First-principles data

Formula; Symmetry; Method; Calculated band gap E_g [eV]
Ti2SnO6; Imma; r2SCAN+U; 2.64
Ba2Cu3O6; P42212; HSE06; 1.91
NH4C4H4(CH2O2N); P-1; HSE06; 4.68
Mg17Sb4Te11; Imm2; HSE06; 2.45